* Nb3PtN (Pmmm, #47): PBEsol elastic Debye temperature 367.8 K
* HgTlAs3O6 (R3): PBEsol elastic Debye temperature 170.3 K